DFT results

We ran PBEsol on LaYSc2O6 in P4/mmm and found that its CBM effective mass is 0.58 mₑ.

We ran MACE-MPA-0 (machine-learned potential) on tetragonal CrBiO3 in P4mm (remark: not the ground state; without LO-TO splitting) and found that its ω_max(Γ) is 612 cm^-1.

We ran PBEsol on tetragonal NiCo2Fe in P4/mmm and found that its formation energy is -0.02 eV per atom.

When Ni3Fe in I4/mmm (+2.4% biaxial strain in the (001) plane) is calculated with PBEsol, the net magnetic moment μ is 1.13 Bohr magnetons per atom. In the lab, unstrained Fe0.25Ni0.75 (Pm-3m) shows a saturation moment per atom of 1.22 μB (single crystal, 300 K, atomically ordered, volume magnetization).

We ran MACE-MPA-0 (machine-learned potential) on rhombohedral ordered RuGe0.25Si0.75 in R3 ([0001] axis strained uniaxially by +3%) and found that its atomic volume is 13.8 Å³/atom.

When rhombohedral ordered Cd0.5Zn0.5TiO3 in R3 is calculated with PW91 (remark: doubtful), the hole effective mass (harmonic mean over directions) is 1.803 mₑ.

We ran GFN1-xTB (tight binding) on orthorhombic SnGe4Si in Imm2 (biaxially strained by -1% in the (001) plane) and found that its energy relative to the unstrained structure is 1.543 meV per atom and its mean in-plane normal stress in the tension-positive convention is -0.992 GPa.

We ran LDA on beta-SnS (remark: doubtful: the gap is so narrow that the bands may be inverted) and found that its CBM effective mass is 0.20 mₑ. When SnS (orthorhombic, Pnma) is measured, the electron mass is 0.45 m_e (density-of-states).

When tetragonal AgFe in P4/mmm is calculated with PBEsol, the DOS within ~0.2 eV of EF is 0.989 states/eV per atom, the mean magnitude of the group velocity on the Fermi surface is 3.671 10⁵ m/s, the spin polarization around the Fermi energy is -70.96 % and the highest spin moment of any atom is 2.901 μB.

When monoclinic Ni2CoRu in Cc is calculated with LDA, the net magnetic moment μ is 0.62 Bohr magnetons per atom.

When hexagonal MoMnN2 in P-6m2 (biaxially strained by +2% in the (11-20) plane) is calculated with HSEsol, the net magnetic moment μ is 0.00 Bohr magnetons per atom.

We ran MACE-MPA-0+D3(BJ) (machine-learned potential) on trigonal ordered InTe0.125S0.375Se0.5 in P3m1 and found that its formation energy is -0.50 eV per atom.

When monoclinic Al6P5As in Cm is calculated with MACE-MPA-0 (machine-learned potential), the shear modulus (VRH average) is 30.41 GPa and the E_VRH is 80.65 GPa.

We ran PBE on monoclinic Si3CGe2 in Cm and found that its DOS within ~0.4 eV of EF is 0.143 states/eV per atom.

When rock-salt ScN (biaxially strained by -2% in the (001) plane) is calculated with PBE, the softest optical mode frequency at q = 0 (negative if unstable) is 226.2 cm^-1.

We ran MACE-MPA-0 (machine-learned potential) on epsilon-V4Ag2O11 in C2/m ([001] axis strained uniaxially by +1.5%) and found that its energy relative to the unstrained structure is 0.436 meV per atom and its uniaxial stress (tension positive) is 0.690 GPa.